PET-OMat-S (machine-learned potential) gives AgCuAu3Sn3 (P3m1) (-3% biaxial strain in the (10-10) plane) an energy relative to the unstrained cell of 9.015 meV/atom and a mean in-plane stress, positive in tension of -2.332 GPa. PET-MAD-S 1.6 (machine-learned potential) predicts that Ga$_{2}$AlBP$_{3}$Sb (P3m1) (+0.75% biaxial strain parallel to (0001)) has an energy relative to the unstrained cell of 1.100 meV/atom and a mean in-plane stress, positive in tension of 1.162 GPa. BEEF-vdW predicts that trigonal GST ([1-100], [0001] shear strain component = +3%) has an energy relative to the unstrained cell of 1.051 meV/atom and a shear stress of 0.324 GPa. HSE gives hafnium oxide (Pbcn) (uniaxially strained by +1.5% along [001], zero transverse strain) (remark: doubtful: two programs disagree under PBEsol) an energy relative to the unstrained cell of 2.572 meV/atom. SevenNet-0 (machine-learned potential) gives MnAu$_{5}$ (Pmmn) (-2.4% biaxial strain parallel to (100)) an energy relative to the unstrained cell of 3.117 meV/atom and a mean in-plane stress, positive in tension of -1.224 GPa. PET-OMat-S (machine-learned potential) gives BaAgGa3 (I4mm) (+1.12% shear strain between [001] and [100]) an energy relative to the unstrained cell of 0.296 meV/atom and a shear stress of 0.323 GPa. r²SCAN predicts that IrMn7 (Fm-3m) (+0.5% uniaxial strain along [001]) (remark: doubtful) has an energy relative to the unstrained cell of -0.004 meV/atom and a uniaxial stress, positive in tension of 0.106 GPa. MACE-MPA-0 (machine-learned potential) gives Li2AgAsSeS3 (Cm) (-2.4% biaxial strain in the (100) plane) an energy relative to the unstrained cell of 4.649 meV/atom and a mean in-plane stress, positive in tension of -1.409 GPa. GAM predicts that Hg3SSe2 (P3m1) (+1% uniaxial strain along [0001]) has an energy relative to the unstrained cell of 0.416 meV/atom and a uniaxial stress, positive in tension of 0.518 GPa. GGA-PBEsol gives LaYScAlO$_{6}$ (R3) (-0.8% biaxial strain parallel to (0001)) an energy relative to the unstrained cell of 2.016 meV/atom and a mean in-plane stress, positive in tension of -3.222 GPa. GGA-PBEsol predicts that CsScH2P2O8 (P21/c, no. 14) (+4.5% uniaxial strain along [100], other dimensions held) has an energy relative to the unstrained cell of 7.752 meV/atom and a uniaxial stress, positive in tension of 4.282 GPa. PET-OMat-S (machine-learned potential) predicts that Zr$_{3}$TiNb$_{2}$Ge$_{4}$ (Amm2) ([001], [010] shear strain component = +4.5%) has an energy relative to the unstrained cell of 8.383 meV/atom and a shear stress of 3.588 GPa. r²SCAN predicts that Pb$_{7}$SnSe$_{8}$ (Fm-3m) (-1% biaxial strain parallel to (001)) has an energy relative to the unstrained cell of 2.755 meV/atom and a mean in-plane stress, positive in tension of -1.501 GPa. PET-OMat-S (machine-learned potential) gives MgZn3O4 (Pm) (+1.5% uniaxial strain along [001], other dimensions held) an energy relative to the unstrained cell of 1.588 meV/atom and a uniaxial stress, positive in tension of 2.767 GPa. r²SCAN gives LaIrAs (I4$_{1}$md) (-1.5% uniaxial deformation along [100]) an energy relative to the unstrained cell of 1.149 meV/atom and a uniaxial stress, positive in tension of -1.202 GPa. rigid-ion Morse (force field) predicts that LiNbO3-type ZnSnO3 (R3c) (+3.6% uniaxial strain along [1-100]) has an energy relative to the unstrained cell of 10.43 meV/atom and a uniaxial stress, positive in tension of 8.320 GPa. GGA-PBEsol gives Sr$_{4}$Zr$_{3}$O$_{10}$ (I4/mmm) (+1% uniaxial deformation along [110]) an energy relative to the unstrained cell of 0.787 meV/atom and a uniaxial stress, positive in tension of 1.871 GPa. MACE-MPA-0 (machine-learned potential) predicts that BaSr$_{3}$Pt$_{4}$Te$_{4}$ (C2/m) (-1% uniaxial deformation along [010]) has an energy relative to the unstrained cell of 0.418 meV/atom and a uniaxial stress, positive in tension of -0.487 GPa. PET-OMat-S (machine-learned potential) predicts that Pd$_{7}$Sn$_{3}$ (C2/m) (+2% biaxial strain parallel to (001)) has an energy relative to the unstrained cell of 6.289 meV/atom and a mean in-plane stress, positive in tension of 2.952 GPa. r²SCAN gives TiAu4 (Pnma) (+1.5% biaxial strain in the (001) plane) (remark: doubtful) an energy relative to the unstrained cell of 5.624 meV/atom. SevenNet-l3i5 (machine-learned potential) predicts that Si$_{2}$CN$_{4}$ (Aea2) (-0.5% uniaxial deformation along [010]) has an energy relative to the unstrained cell of 0.377 meV/atom and a uniaxial stress, positive in tension of -1.794 GPa. GFN1-xTB (tight binding) gives SnPb4Se5 (R-3m) (+2.4% uniaxial strain along [1-100]) an energy relative to the unstrained cell of 2.691 meV/atom and a uniaxial stress, positive in tension of 1.415 GPa. DFT-LDA predicts that CsRbNaYCl$_{6}$ (F-43m) (-2.4% biaxial strain parallel to (001)) has an energy relative to the unstrained cell of 8.669 meV/atom and a mean in-plane stress, positive in tension of -2.254 GPa. PET-OMAD-S (machine-learned potential) predicts that Ca4AgSnN2 (Amm2) (+2.4% uniaxial strain along [001]) has an energy relative to the unstrained cell of 2.269 meV/atom and a uniaxial stress, positive in tension of 1.402 GPa.